Relaxed structures from a DFT study of interstitial H near the interface of Al2O3 on Al0.25Ga0.75N(0001)

They can include metastable forms and reference structures, such as a clean host or a free molecule. Learned potentials proposed many of the starting structures, and made any amorphous part.

A periodic cell (Al71Ga56H5N75O79, charge -1), relaxed in r2SCAN:
286
Lattice="11.4785 0 0 -0.4415 11.47 0 -0.3357 -0.4538 23.5157" pbc="T T T"
N 3.488 0.882 0.022
N 7.833 5.493 0.036
N 8.73 2.381 0.117
N 2.498 3.989 0.096
N 10.932 4.791 0.129
N 0.798 10.081 0.067
N 0.349 1.672 0.197
N 4.705 6.286 0.177
N 6.917 8.616 0.157
N 6.528 0.172 0.318
N 1.734 7.073 0.291
N 10.033 7.833 0.334
N 3.944 9.319 0.264
N 9.111 10.918 0.326
Al 5.17 1.472 0.749
Ga 2.172 2.173 0.727
Ga 7.351 3.705 0.658
Ga 4.297 4.457 0.735
Ga 10.466 2.995 0.754
Ga 1.208 5.247 0.817
Ga 9.54 5.989 0.84
Ga 6.534 6.779 0.753
Ga 2.564 10.617 0.775
Ga 10.952 11.331 0.813
Al 8.279 0.717 0.88
Al 3.493 7.554 0.874
Ga 0.349 8.34 0.866
Ga 8.659 9.089 0.904
Al 5.66 9.843 0.865
N 7.443 3.664 2.607
N 5.168 1.424 2.684
N 2.136 2.149 2.7
N 10.52 2.957 2.706
N 4.221 4.463 2.652
N 6.533 6.888 2.666
N 5.649 9.916 2.749
N 2.551 10.663 2.732
N 8.241 0.665 2.759
N 1.204 5.301 2.766
N 9.554 5.997 2.787
N 3.412 7.532 2.755
N 0.386 8.293 2.804
N 8.731 9.095 2.818
N 10.946 11.361 2.755
Al 6.487 0.207 3.341
Al 3.452 0.938 3.338
Ga 8.737 2.46 3.34
Ga 2.514 3.965 3.33
Ga 0.36 1.687 3.356
Ga 5.654 3.306 3.351
Ga 10.911 4.748 3.383
Ga 7.693 5.467 3.393
Ga 4.834 6.195 3.385
Al 1.691 7.034 3.381
Ga 10.048 7.782 3.386
Ga 6.948 8.604 3.395
Ga 3.87 9.34 3.351
Ga 0.806 10.104 3.399
Ga 9.161 10.886 3.396
H 6.066 4.992 4.001
N 6.517 0.167 5.248
N 3.394 0.889 5.261
N 0.307 1.718 5.32
N 8.777 2.475 5.311
N 5.63 3.163 5.337
N 2.545 3.974 5.295
N 1.653 7.035 5.285
N 10.033 7.841 5.342
N 3.831 9.392 5.309
N 0.819 10.124 5.35
N 10.931 4.7 5.351
N 7.852 5.557 5.377
N 4.761 6.346 5.372
N 6.985 8.557 5.357
N 9.167 10.836 5.354
Ga 8.277 0.681 5.922
Ga 5.166 1.403 5.918
Ga 2.097 2.192 5.941
Al 10.497 2.956 5.946
Ga 7.404 3.739 5.92
Ga 4.329 4.507 5.891
Ga 1.225 5.249 5.946
Ga 9.621 6.027 5.937
Al 6.526 6.798 5.92
Ga 3.411 7.591 5.93
Ga 0.339 8.325 5.937
Al 8.728 9.08 5.93
Ga 5.629 9.858 5.913
Al 2.544 10.631 5.926
Ga 11.384 -0.085 5.961
N 4.267 4.491 7.845
N 6.533 6.808 7.815
N 8.75 9.095 7.833
N 2.562 10.605 7.833
N -0.061 -0.054 7.925
N 8.282 0.703 7.89
N 5.154 1.429 7.878
N 2.055 2.225 7.93
N 10.495 2.9 7.865
N 7.439 3.694 7.886
N 1.252 5.222 7.934
N 9.63 6.012 7.888
N 3.42 7.629 7.894
N 0.344 8.315 7.894
N 5.581 9.87 7.871
Ga 5.626 3.228 8.436
Ga 4.752 6.299 8.409
Ga 6.959 8.615 8.444
Ga 6.501 0.184 8.508
Ga 3.39 0.917 8.517
Al 0.328 1.686 8.541
Al 8.746 2.445 8.466
Al 2.573 3.966 8.48
Ga 10.911 4.714 8.51
Ga 7.843 5.52 8.464
Ga 1.672 7.051 8.512
Ga 10.057 7.793 8.513
Al 3.852 9.379 8.478
Ga 0.805 10.092 8.537
Ga 9.191 10.882 8.498
N 4.765 6.277 10.338
N 8.777 2.461 10.355
N 5.602 3.267 10.382
N 2.651 3.976 10.396
N 7.812 5.532 10.422
N 6.937 8.695 10.383
N 3.854 9.416 10.38
N 9.213 10.88 10.45
N 6.462 0.201 10.477
N 3.364 0.886 10.493
N 0.301 1.678 10.497
N 10.876 4.69 10.488
N 1.689 7.026 10.493
N 10.06 7.758 10.465
N 0.849 10.043 10.509
Ga 7.403 3.711 10.915
Ga 1.234 5.196 10.893
Ga 5.122 1.512 11.03
Al 10.457 2.925 11.048
Al 4.382 4.56 10.983
Ga 6.502 6.86 10.956
Ga 3.493 7.595 10.973
Ga 8.745 9.105 11.003
Al 5.595 9.904 10.995
Ga 8.28 0.68 11.069
Ga 2.082 2.227 11.066
Ga 0.338 8.255 11.149
Al 2.551 10.597 11.119
Ga -0.063 -0.187 11.184
Ga 9.538 6.004 11.173
H 8.322 0.686 12.603
O 4.739 4.76 12.749
O 1.166 4.986 12.726
O 6.597 7.33 12.729
O 5.342 9.897 12.737
O 7.336 3.362 12.754
O 3.87 7.474 12.782
O 9.063 8.958 12.829
O 4.732 2.022 12.856
O 10.407 2.969 12.877
O 2.591 10.78 12.918
O 1.869 2.42 12.991
O 9.003 6.102 13.012
O -0.248 10.722 12.992
O 0.232 7.873 13.057
Al 5.689 3.387 13.625
Al 8.155 7.638 13.556
Al 8.76 2.845 13.748
Al 0.515 3.558 13.67
Al 5.321 8.279 13.698
Al 3.985 6.025 13.803
Al 0.834 6.369 13.786
Al 4.171 10.722 13.834
Al 10.571 9.188 13.95
Al 3.316 2.17 13.991
Al 1.138 11.158 14.188
O 8.681 1.278 14.627
O -0.367 5.344 14.597
O 2.403 6.167 14.656
O 5.536 0.396 14.82
O 4.139 3.546 14.846
Al 9.331 5.697 14.8
O 6.962 8.553 14.756
O 5.1 6.762 14.92
O 4.243 9.295 14.87
O 3.086 0.699 15.006
O 9.6 7.597 14.988
O 0.43 0.805 15.051
O 6.676 2.91 15.09
O 9.022 3.944 15.056
O 0.75 9.655 15.126
O 9.47 10.189 15.121
Al 10.161 0.443 15.257
Al 7.035 1.085 15.439
O 0.866 3.351 15.402
O 7.519 5.843 15.525
Al 7.997 9.54 15.847
Al 6.507 7.226 16.014
Al 7.49 4.133 16.187
Al -0.116 4.737 16.33
Al 4.499 0.755 16.36
Al 2.352 6.351 16.424
O 7.256 11.006 16.41
Al 0.553 1.922 16.552
Al 4.348 3.864 16.592
Al 4.027 9.027 16.562
O 2.511 8.1 16.73
O 10.306 1.272 16.781
O 9.743 5.691 16.813
Al 0.99 9.117 16.776
O 0.734 6.143 16.873
Al 9.648 7.474 16.908
O 6.142 1.34 17.04
O 7.983 8.163 16.979
O 3.808 2.27 17.137
O 5.926 4.421 17.239
O 5.308 7.942 17.222
O 3.262 5.115 17.29
O 10.807 8.781 17.295
O 3.947 10.66 17.295
O -0.212 3.402 17.541
O 8.485 3.699 17.663
Al 7.153 0.291 17.935
Al 9.606 2.382 17.947
O 1.504 1.308 17.982
O 1.566 9.803 18.364
O 8.48 1.107 18.647
Al 9.073 5.249 18.551
Al 3.27 2.234 18.825
O 9.722 7.131 18.857
Al 5.061 7.58 18.947
Al 10.271 9.197 18.976
Al 1.519 -0.088 19.102
Al 5.883 4.546 19.073
O 5.892 10.705 19.087
O 2.091 3.587 19.201
Al 2.915 5.216 19.242
O 8.675 10.019 19.176
Al 4.076 10.567 19.221
O -0.635 10.913 19.183
Al 0.261 3.372 19.332
O 4.637 5.919 19.3
O 3.735 8.73 19.25
O 1.68 6.56 19.353
O 3.392 0.519 19.462
O 10.553 2.058 19.473
O 4.776 3.186 19.526
O 10.641 4.855 19.461
Al 1.941 8.363 19.529
Al 9.843 0.384 19.552
O 7.528 5.131 19.564
Al -0.19 6.572 19.692
Al 7.107 9.602 19.709
O 6.496 8.01 19.792
O 0.117 8.423 19.953
O 1.577 -0.352 21.022
O 6.713 1.995 21.188
O 0.523 3.534 21.206
O 3.031 5.03 21.161
O 3.972 10.522 21.192
O 9.292 0.515 21.273
O 2.045 8.58 21.347
O 3.379 2.194 21.408
Al 5.22 2.841 21.429
O 5.785 4.677 21.384
O 8.931 3.764 21.453
Al 7.585 5.048 21.513
O 10.803 6.277 21.454
O 7.232 9.683 21.474
Al 3.171 0.37 21.567
O 8.012 6.848 21.591
O 4.814 7.559 21.576
O 10.012 9.188 21.614
Al 0.468 9.509 21.637
Al 8.332 2.029 21.749
Al 2.216 3.548 21.743
Al 10.578 4.46 21.745
Al 6.619 8.001 21.746
Al 4.457 5.81 21.835
Al 3.663 8.914 21.92
Al 9.619 7.45 22.026
Al 8.741 10.392 22.027
H 0.005 1.193 22.691
H 6.216 -0.294 22.808
H 1.374 6.642 22.786
N 5.232 2.721 23.511

A periodic cell (Al71Ga56H5N75O79, charge +1), relaxed in r2SCAN:
286
Lattice="11.4785 0 0 -0.4415 11.47 0 -0.3357 -0.4538 23.5157" pbc="T T T"
N 3.49 0.89 0.019
N 8.725 2.394 0.147
N 5.581 3.172 0.098
N 2.528 4.009 0.133
N 10.936 4.799 0.098
N 7.834 5.493 0.072
N 0.796 10.095 0.059
N 0.359 1.685 0.191
N 4.698 6.289 0.216
N 6.917 8.586 0.183
N 3.94 9.335 0.246
N 6.538 0.154 0.313
N 1.721 7.089 0.268
N 10.031 7.844 0.323
N 9.111 10.92 0.327
Al 5.176 1.441 0.707
Ga 2.181 2.183 0.715
Ga 10.479 3.01 0.728
Ga 7.36 3.715 0.662
Ga 4.326 4.46 0.745
Ga 1.199 5.267 0.785
Ga 9.562 6.003 0.8
Ga 6.532 6.761 0.774
Al 3.467 7.588 0.83
Ga 0.341 8.36 0.845
Al 5.659 9.824 0.847
Ga 2.556 10.627 0.75
Ga 10.952 11.342 0.797
Al 8.284 0.715 0.872
Ga 8.661 9.091 0.892
N 5.184 1.327 2.671
N 2.156 2.183 2.699
N 10.542 2.974 2.69
N 7.459 3.717 2.68
N 4.147 4.653 2.726
N 1.177 5.339 2.743
N 6.505 6.793 2.736
N 3.354 7.612 2.72
N 5.651 9.857 2.738
N 2.536 10.691 2.717
N 10.942 11.377 2.744
N 8.236 0.679 2.76
N 9.581 6.021 2.76
N 0.372 8.322 2.788
N 8.715 9.092 2.812
Al 6.525 0.099 3.345
Al 3.427 0.938 3.349
Ga 3.843 9.394 3.348
Ga 0.37 1.69 3.354
Ga 8.812 2.45 3.357
Ga 5.962 2.874 3.394
Ga 2.408 3.996 3.35
Ga 10.911 4.763 3.38
Ga 7.817 5.512 3.371
Ga 4.72 6.421 3.363
Al 1.651 7.067 3.374
Ga 10.056 7.811 3.381
Ga 6.956 8.569 3.408
Ga 0.797 10.122 3.396
Ga 9.168 10.883 3.394
H 4.651 4.172 3.468
N 6.52 0.173 5.239
N 3.4 0.9 5.258
N 0.31 1.723 5.311
N 8.786 2.473 5.313
N 5.651 3.201 5.257
N 2.53 3.981 5.29
N 10.917 4.707 5.339
N 7.802 5.545 5.317
N 4.786 6.324 5.307
N 1.655 7.04 5.271
N 10.027 7.839 5.332
N 3.832 9.393 5.299
N 0.82 10.13 5.341
N 9.169 10.837 5.345
N 6.985 8.56 5.357
Ga 8.287 0.674 5.936
Ga 5.163 1.403 5.927
Ga 7.436 3.742 5.94
Ga 4.303 4.518 5.892
Ga 9.602 6.031 5.93
Al 6.525 6.809 5.921
Ga 3.411 7.591 5.928
Ga 0.337 8.332 5.942
Al 8.731 9.085 5.938
Ga 5.627 9.858 5.927
Al 2.541 10.632 5.934
Ga 11.385 -0.081 5.968
Ga 2.091 2.193 5.956
Al 10.508 2.959 5.958
Ga 1.208 5.265 5.961
N 4.272 4.492 7.819
N 6.531 6.807 7.801
N 8.751 9.098 7.83
N 2.565 10.609 7.829
N -0.06 -0.049 7.922
N 8.284 0.706 7.888
N 5.16 1.445 7.859
N 2.057 2.229 7.925
N 10.498 2.905 7.863
N 7.439 3.698 7.875
N 1.25 5.228 7.928
N 9.615 6.013 7.867
N 3.429 7.625 7.872
N 0.344 8.317 7.887
N 5.582 9.875 7.867
Ga 4.756 6.302 8.421
Ga 6.504 0.189 8.515
Ga 3.391 0.921 8.523
Al 8.752 2.445 8.475
Ga 5.629 3.235 8.45
Al 2.571 3.971 8.484
Ga 10.905 4.721 8.517
Ga 7.84 5.527 8.481
Ga 1.674 7.056 8.517
Ga 10.056 7.795 8.516
Ga 6.962 8.618 8.452
Al 3.853 9.38 8.482
Ga 0.805 10.096 8.546
Ga 9.194 10.883 8.511
Al 0.329 1.689 8.553
N 4.766 6.279 10.334
N 8.778 2.465 10.355
N 5.604 3.272 10.379
N 2.655 3.982 10.39
N 7.812 5.536 10.423
N 6.937 8.697 10.381
N 3.854 9.415 10.374
N 6.46 0.205 10.47
N 3.367 0.892 10.487
N 0.304 1.683 10.497
N 10.877 4.697 10.483
N 1.692 7.031 10.485
N 10.06 7.76 10.459
N 0.849 10.047 10.507
N 9.213 10.884 10.453
Ga 7.407 3.715 10.927
Ga 1.236 5.202 10.897
Ga 5.124 1.515 11.039
Al 4.384 4.564 10.993
Ga 6.501 6.863 10.968
Ga 3.493 7.598 10.983
Ga 8.746 9.107 11.011
Al 5.595 9.906 10.999
Ga 8.279 0.683 11.077
Ga 2.084 2.232 11.075
Al 10.46 2.931 11.055
Al 2.551 10.599 11.12
Ga -0.062 -0.182 11.195
Ga 9.541 6.011 11.182
Ga 0.338 8.259 11.154
H 8.308 0.684 12.61
O 4.75 4.769 12.747
O 1.171 4.996 12.725
O 6.599 7.339 12.732
O 5.338 9.903 12.736
O 7.342 3.365 12.756
O 3.873 7.474 12.783
O 9.068 8.959 12.831
O 4.736 2.029 12.852
O 10.41 2.979 12.877
O 2.591 10.785 12.912
O 1.87 2.429 12.992
O 9.006 6.106 13.01
O -0.246 10.73 12.996
O 0.235 7.878 13.051
Al 5.695 3.392 13.629
Al 8.158 7.643 13.565
Al 0.515 3.572 13.678
Al 5.322 8.287 13.704
Al 8.767 2.849 13.755
Al 3.99 6.027 13.809
Al 0.841 6.378 13.789
Al 4.169 10.733 13.836
Al 3.319 2.173 13.989
Al 10.575 9.191 13.957
Al 1.143 11.158 14.192
O 8.693 1.28 14.63
O -0.358 5.35 14.6
O 2.407 6.173 14.663
O 5.55 0.399 14.818
O 4.141 3.557 14.834
Al 9.339 5.701 14.797
O 6.966 8.559 14.761
O 5.103 6.77 14.925
O 4.241 9.303 14.87
O 3.101 0.694 14.997
O 9.607 7.598 14.99
O 0.442 0.803 15.07
O 6.686 2.914 15.089
O 9.034 3.949 15.061
O 0.753 9.651 15.125
O 9.477 10.191 15.127
Al 10.169 0.444 15.268
Al 7.048 1.088 15.44
O 0.865 3.356 15.41
O 7.53 5.853 15.52
Al 8.001 9.546 15.851
Al 6.512 7.231 16.015
Al 7.502 4.14 16.178
Al -0.113 4.744 16.337
Al 4.515 0.757 16.352
Al 2.353 6.357 16.43
O 7.268 11.014 16.42
Al 0.553 1.933 16.557
Al 4.346 3.875 16.576
Al 4.03 9.033 16.559
O 2.515 8.105 16.748
O 10.312 1.28 16.793
O 9.749 5.691 16.824
Al 0.992 9.12 16.777
O 0.738 6.146 16.89
Al 9.651 7.474 16.907
O 6.147 1.346 17.042
O 7.989 8.169 16.987
O 3.812 2.276 17.115
O 5.927 4.436 17.214
O 5.311 7.95 17.226
O 3.265 5.119 17.298
O 10.809 8.779 17.304
O 3.949 10.666 17.301
O -0.21 3.415 17.559
O 8.481 3.706 17.673
Al 7.157 0.297 17.939
O 1.52 1.336 18.004
Al 9.604 2.389 17.957
O 1.571 9.817 18.368
Al 9.073 5.252 18.559
O 8.477 1.116 18.664
Al 3.234 2.229 18.779
O 9.722 7.116 18.871
Al 5.063 7.584 18.944
Al 5.883 4.553 19.025
Al 10.272 9.211 18.974
Al 1.515 -0.081 19.108
O 5.896 10.711 19.095
O 2.1 3.595 19.219
Al 2.919 5.225 19.242
O 8.677 10.023 19.214
Al 4.08 10.577 19.213
O -0.636 10.926 19.182
Al 0.273 3.361 19.34
O 4.645 5.92 19.312
O 3.742 8.735 19.277
O 1.682 6.565 19.364
O 3.397 0.538 19.481
O 10.552 2.062 19.488
O 4.784 3.194 19.512
O 10.631 4.838 19.519
Al 1.942 8.37 19.523
Al 9.84 0.392 19.563
O 7.512 5.125 19.573
Al -0.183 6.578 19.694
Al 7.101 9.604 19.721
O 6.491 8.009 19.81
O 0.115 8.435 19.953
O 1.577 -0.337 21.025
O 6.689 1.981 21.241
O 0.539 3.517 21.228
O 3.031 5.042 21.18
O 3.982 10.538 21.195
O 9.283 0.524 21.292
O 2.04 8.591 21.347
O 3.411 2.214 21.448
Al 5.207 2.856 21.355
O 5.776 4.666 21.44
Al 3.181 0.383 21.539
O 8.912 3.761 21.468
Al 7.573 5.042 21.5
O 10.818 6.293 21.461
O 7.223 9.673 21.498
O 8.009 6.833 21.607
O 4.815 7.554 21.606
O 10.012 9.194 21.622
Al 0.465 9.518 21.62
Al 10.576 4.466 21.683
Al 6.617 7.987 21.747
Al 8.321 2.03 21.758
Al 2.23 3.559 21.753
Al 4.456 5.812 21.851
Al 3.664 8.925 21.891
Al 9.62 7.457 22.009
Al 8.738 10.39 22.02
H 0.023 1.205 22.684
H 6.236 -0.324 22.802
H 1.346 6.661 22.763

A periodic cell (Al71Ga56H5N75O79, charge +1), relaxed in r2SCAN:
286
Lattice="11.4785 0 0 -0.4415 11.47 0 -0.3357 -0.4538 23.5157" pbc="T T T"
N 3.492 0.892 0.01
N 5.58 3.179 0.041
N 8.725 2.401 0.146
N 2.53 4.001 0.118
N 10.949 4.796 0.105
N 7.846 5.495 0.065
N 0.8 10.092 0.059
N 0.356 1.685 0.192
N 4.716 6.287 0.194
N 6.931 8.589 0.179
N 6.54 0.172 0.304
N 1.734 7.08 0.271
N 10.045 7.843 0.326
N 3.953 9.331 0.258
N 9.114 10.922 0.327
Al 5.174 1.462 0.715
Ga 2.18 2.183 0.712
Ga 10.475 3.01 0.737
Ga 7.35 3.72 0.676
Ga 2.558 10.634 0.731
Ga 4.323 4.462 0.755
Ga 1.217 5.252 0.791
Ga 9.573 5.999 0.799
Ga 6.542 6.759 0.766
Al 3.487 7.563 0.818
Ga 0.357 8.353 0.843
Al 5.686 9.843 0.821
Ga 10.955 11.343 0.794
Al 8.287 0.725 0.87
Ga 8.675 9.091 0.889
N 5.167 1.392 2.668
N 2.148 2.17 2.695
N 10.513 2.971 2.697
N 7.396 3.726 2.683
N 4.312 4.489 2.723
N 6.521 6.795 2.73
N 3.402 7.56 2.719
N 5.689 9.899 2.722
N 2.552 10.674 2.709
N 10.946 11.375 2.744
N 8.239 0.686 2.754
N 1.237 5.304 2.752
N 9.612 6.014 2.76
N 0.399 8.309 2.794
N 8.729 9.089 2.812
Ga 3.908 9.379 3.184
Al 6.503 0.195 3.319
Al 3.439 0.941 3.326
Ga 0.36 1.703 3.345
Ga 8.734 2.479 3.343
Ga 5.638 3.195 3.307
Ga 2.544 3.976 3.333
Ga 7.834 5.498 3.348
Ga 4.755 6.276 3.336
Ga 10.947 4.745 3.37
Al 1.681 7.037 3.359
Ga 10.072 7.803 3.373
Ga 6.963 8.567 3.379
Ga 0.799 10.124 3.381
Ga 9.16 10.893 3.38
H 2.77 9.049 4.908
N 6.494 0.163 5.227
N 3.397 0.921 5.253
N 0.305 1.721 5.309
N 8.775 2.47 5.307
N 5.649 3.204 5.271
N 2.539 3.984 5.291
N 10.922 4.702 5.335
N 7.813 5.541 5.306
N 4.808 6.288 5.303
N 1.674 7.041 5.272
N 10.034 7.836 5.329
N 6.97 8.553 5.341
N 3.696 9.354 5.251
N 0.827 10.132 5.343
N 9.159 10.834 5.338
Ga 8.284 0.683 5.922
Ga 5.168 1.438 5.906
Ga 2.079 2.213 5.948
Al 10.496 2.955 5.947
Ga 7.415 3.731 5.916
Ga 4.321 4.477 5.891
Ga 1.208 5.247 5.95
Ga 9.605 6.02 5.92
Al 6.535 6.787 5.912
Ga 0.336 8.326 5.948
Al 8.738 9.081 5.926
Ga 5.715 9.884 5.931
Ga 11.37 -0.077 5.96
Ga 3.442 7.439 5.989
Al 2.495 10.734 5.986
N 4.267 4.49 7.83
N 6.529 6.801 7.795
N 8.741 9.093 7.819
N 5.559 9.864 7.835
N 2.557 10.618 7.848
N -0.067 -0.053 7.916
N 8.272 0.698 7.878
N 5.152 1.444 7.851
N 2.05 2.229 7.924
N 10.491 2.9 7.857
N 7.436 3.695 7.869
N 1.246 5.225 7.923
N 9.615 6.009 7.861
N 3.431 7.609 7.892
N 0.343 8.315 7.889
Ga 5.628 3.233 8.448
Ga 4.768 6.28 8.441
Ga 6.958 8.605 8.448
Ga 6.49 0.195 8.507
Ga 3.39 0.938 8.537
Al 0.322 1.687 8.55
Al 8.743 2.443 8.467
Al 2.567 3.97 8.487
Ga 10.9 4.714 8.512
Ga 7.842 5.516 8.475
Ga 1.661 7.046 8.527
Ga 10.049 7.788 8.514
Al 3.839 9.374 8.483
Ga 9.185 10.88 8.505
Ga 0.789 10.094 8.555
N 8.773 2.458 10.35
N 4.766 6.273 10.347
N 5.601 3.267 10.379
N 2.651 3.978 10.393
N 7.809 5.533 10.419
N 6.928 8.696 10.372
N 3.849 9.411 10.369
N 9.208 10.88 10.446
N 6.451 0.197 10.458
N 3.363 0.891 10.493
N 0.299 1.679 10.496
N 10.872 4.693 10.48
N 1.688 7.028 10.488
N 10.056 7.757 10.455
N 0.843 10.043 10.508
Ga 7.404 3.71 10.926
Ga 1.231 5.196 10.9
Ga 5.121 1.512 11.043
Al 4.38 4.555 11
Ga 6.502 6.859 10.973
Ga 3.491 7.594 10.987
Ga 8.742 9.105 11.01
Al 5.588 9.904 11.001
Ga 8.272 0.677 11.071
Ga 2.077 2.23 11.081
Al 10.454 2.926 11.054
Al 2.547 10.597 11.122
Ga -0.068 -0.184 11.197
Ga 9.538 6.006 11.183
Ga 0.332 8.255 11.158
H 8.283 0.665 12.604
O 1.17 4.993 12.725
O 6.602 7.347 12.73
O 5.332 9.908 12.736
O 7.34 3.361 12.754
O 4.748 4.764 12.753
O 3.874 7.476 12.784
O 9.068 8.957 12.826
O 4.734 2.025 12.854
O 10.406 2.977 12.875
O 2.587 10.778 12.911
O 1.869 2.427 12.993
O 9.005 6.103 13.01
O -0.249 10.726 12.994
O 0.234 7.873 13.05
Al 5.695 3.387 13.635
Al 8.16 7.643 13.567
Al 0.51 3.572 13.68
Al 5.323 8.293 13.707
Al 8.762 2.85 13.759
Al 3.993 6.029 13.81
Al 0.842 6.375 13.792
Al 4.163 10.739 13.844
Al 3.317 2.171 13.995
Al 10.574 9.187 13.96
Al 1.142 11.153 14.191
O 8.695 1.275 14.621
O -0.357 5.342 14.596
O 2.41 6.17 14.66
O 5.554 0.401 14.821
O 4.147 3.547 14.842
Al 9.34 5.699 14.801
O 6.968 8.561 14.761
O 5.108 6.773 14.922
O 4.242 9.305 14.871
O 3.107 0.684 14.993
O 9.61 7.598 14.986
O 0.445 0.8 15.066
O 6.694 2.912 15.089
O 9.036 3.948 15.063
O 0.751 9.645 15.121
O 9.477 10.19 15.124
Al 10.171 0.444 15.264
Al 7.053 1.085 15.442
O 0.871 3.353 15.409
O 7.531 5.851 15.52
Al 8.003 9.546 15.853
Al 6.516 7.231 16.017
Al 7.504 4.139 16.186
Al -0.109 4.741 16.337
Al 4.521 0.758 16.359
Al 2.359 6.356 16.43
O 7.272 11.015 16.421
Al 0.558 1.929 16.558
Al 4.352 3.871 16.586
Al 4.034 9.033 16.562
O 2.52 8.104 16.742
O 10.313 1.283 16.786
O 9.752 5.692 16.82
Al 0.995 9.117 16.775
O 0.74 6.149 16.878
Al 9.655 7.474 16.909
O 6.154 1.347 17.044
O 7.993 8.167 16.985
O 3.816 2.273 17.125
O 5.932 4.431 17.225
O 5.315 7.948 17.226
O 3.271 5.12 17.298
O 10.812 8.781 17.301
O 3.956 10.665 17.302
O -0.204 3.413 17.556
O 8.489 3.705 17.673
Al 7.162 0.299 17.943
O 1.518 1.329 17.998
Al 9.611 2.387 17.957
O 1.574 9.811 18.365
Al 9.081 5.25 18.559
O 8.486 1.114 18.663
Al 3.262 2.234 18.803
O 9.73 7.118 18.867
Al 5.069 7.582 18.945
Al 5.891 4.547 19.046
Al 10.277 9.21 18.973
Al 1.521 -0.082 19.102
O 5.901 10.709 19.095
O 2.106 3.593 19.215
Al 2.924 5.224 19.242
O 8.683 10.021 19.212
Al 4.087 10.574 19.215
O -0.631 10.923 19.182
Al 0.28 3.361 19.337
O 4.65 5.92 19.316
O 3.747 8.733 19.273
O 1.687 6.566 19.358
O 3.401 0.53 19.477
O 10.559 2.061 19.485
O 4.79 3.19 19.523
O 10.642 4.841 19.509
Al 1.948 8.369 19.524
Al 9.848 0.392 19.564
O 7.526 5.128 19.573
Al -0.177 6.576 19.693
Al 7.107 9.603 19.719
O 6.499 8.008 19.806
O 0.121 8.435 19.955
O 1.582 -0.343 21.021
O 6.706 1.979 21.222
O 0.544 3.518 21.222
O 3.036 5.042 21.175
O 3.987 10.533 21.197
O 9.294 0.525 21.293
O 3.406 2.207 21.431
Al 5.222 2.848 21.399
O 5.793 4.67 21.421
O 2.047 8.586 21.351
Al 3.183 0.381 21.536
O 8.927 3.763 21.468
Al 7.588 5.043 21.501
O 10.826 6.291 21.461
O 7.229 9.674 21.495
O 8.021 6.837 21.604
O 4.824 7.558 21.602
O 10.018 9.194 21.623
Al 0.469 9.516 21.617
Al 2.236 3.555 21.746
Al 10.588 4.464 21.693
Al 6.628 7.986 21.742
Al 8.329 2.033 21.759
Al 4.469 5.809 21.834
Al 3.671 8.922 21.894
Al 9.63 7.456 22.01
Al 8.742 10.392 22.02
H 0.015 1.209 22.685
H 6.233 -0.285 22.793
H 1.355 6.647 22.766
